Computed values

We ran PBE+D3(BJ) on orthorhombic AlB$_5$N$_6$ (space group Amm2) and found that its unit cell dimension a is 6.626 Å, its unit-cell edge length b is 2.589 Å, its unit-cell parameter c is 13.75 Å, its ρ is 2.324 g/cm³ and its average nearest-neighbor distance ⟨d$_{NN}$⟩ is 1.475 Å.
When CoAl$_2$O$_4$ spinel is calculated with PBE, the ρ is 4.316 g/cm³, the average nearest-neighbor distance ⟨d$_{NN}$⟩ is 1.937 Å, the unit cell dimension a is 8.166 Å and the average Co-site bond length (4 nearest neighbors) is 1.970 Å. As measured, it has a density of 4.5 g/cm³ (spinel, X-ray density) and a = 8.06 Å (spinel).
When orthorhombic TiSnSi$_2$O$_8$ (space group Pmmn) is calculated with HSEsol (remark: doubtful: it includes the strain energy of another functional's geometry), the ΔE relative to the Immm configuration is -7.399 meV atom⁻¹.
We ran r2SCAN on monoclinic ordered Sc$_{0.5}$Al$_{0.5}$N (space group Cm) and found that its min. Al–1NN distance is 1.855 Å and its d$_{max}$ from Al to its first coordination shell is 1.958 Å.
We ran vdW-DF-C09 on HfTiGe2 (space group Cmmm) (-1.5% uniaxial strain along [010]) and found that its N(E) within ~0.2 eV of E$_F$ is 0.465 states/eV per atom, its energy difference ΔE with respect to the unstrained lattice is 1.442 meV atom⁻¹ and its σ (uniaxial, tension positive) is -1.658 GPa.
When monoclinic CaTaPd$_4$P$_4$ (space group C2/m) is calculated with r2SCAN, the average Ta-site bond length (8 nearest neighbors) is 2.681 Å.
We ran PW91 on cubic RbSnBr$_3$ (space group Pm$\bar{3}$m) (at 2 gigapascals) and found that its bulk elastic modulus is 28 GPa.
We ran GFN1-xTB (tight binding) on cubic ordered AlAs$_{0.25}$P$_{0.75}$ (space group P$\bar{4}$3m) ((111)-plane biaxial strain: +1.5%) (remark: without LO-TO splitting) and found that its ω$_{max}$(Γ) is 372 cm^-1.
We ran PET-OMat-S (machine-learned potential) on Pb2ZrTiO6 (space group Amm2) (-1% uniaxial strain along [010]) and found that its energy difference ΔE with respect to the unstrained lattice is 0.540 meV atom⁻¹ and its σ (uniaxial, tension positive) is -1.181 GPa.
We ran MACE-MPA-0 (machine-learned potential) on monoclinic Cd$_5$HgS$_3$Se$_3$ (space group Cm) ((001)-plane biaxial strain: +2%) and found that its energy difference ΔE with respect to the unstrained lattice is 3.672 meV atom⁻¹ and its average in-plane normal stress (+ tensile, − compressive) is 1.031 GPa.
We ran LDA on monoclinic ordered Cd$_{0.125}$Hg$_{0.25}$Zn$_{0.625}$Te (space group Pm) and found that its ρ is 6.584 g/cm³, its average nearest-neighbor distance ⟨d$_{NN}$⟩ is 2.634 Å, its unit cell dimension a is 7.553 Å, its unit-cell edge length b is 4.344 Å, its unit-cell parameter c is 14.31 Å and its lattice angle β of the conventional cell is 90.00 deg.
We ran PBEsol on Re3Mn3In2C2 (space group P-4m2) (-1.5% biaxial strain in the (001) plane) (remark: not the ground state) and found that its strain perpendicular to the (001) plane is 0.878 %.
We ran PBEsol on LaY3O6 (space group R3) (-1.5% biaxial strain in the (0001) plane) and found that its calculated energy gap is 4.30 eV.
When orthorhombic ordered Zr$_{0.75}$Ti$_{0.25}$Se$_2$ (space group Amm2) is calculated with PBEsol (remark: doubtful: it relaxed to a cell whose proportions differ from the given one's by over 8%), the average volume per atom is 25.8 A^3/atom.
We ran PET-MAD-S 1.6 (machine-learned potential) on rhombohedral AuAlTe$_2$ (space group R$\bar{3}$m) and found that its E$_{form}$ is -0.18 eV per atom.
We ran optB88-vdW on monoclinic ordered WReSe$_{3.5}$Te$_{0.5}$ (space group Pm) and found that its E$_{form}$ is -0.25 eV per atom.
When ZrTiGe4O12 (space group C2) (+2.4% shear strain between [001] and [010]) is calculated with PBE (remark: doubtful), the min. Ge–1NN distance is 1.761 Å.
We ran PBEsol on monoclinic ordered Ta$_{0.5}$Nb$_{0.5}$N (space group C2/m) ((001)-plane biaxial strain: +1.5%) and found that its average volume per atom is 10.6 A^3/atom.
When monoclinic ordered CdSn$_2$S$_{1.5}$Se$_{1.5}$ (space group P2/m) ((100)-plane biaxial strain: +3%) is calculated with PET-OMAD-S (machine-learned potential), the average volume per atom is 24.3 A^3/atom.
We ran PBE on trigonal In$_2$GaN$_2$Sb (space group P3m1) and found that its average volume per atom is 19.6 A^3/atom.
When In2Al2AsSb3 (space group R3m) is calculated with PBE, the lowest optical phonon frequency at Γ (imaginary shown as negative) is 29.17 cm^-1.
When tetragonal Ca$_2$Ni$_6$P$_5$ (space group I4/mmm) is calculated with r2SCAN, the average volume per atom is 13.5 A^3/atom.
We ran vdW-DF-cx on CuPt-type In$_{0.5}$Ga$_{0.5}$As and found that its average volume per atom is 26.4 A^3/atom.
When monoclinic IrP$_2$ (space group P2$_1$/c) is calculated with SevenNet-l3i5 (machine-learned potential), the average volume per atom is 15.5 A^3/atom.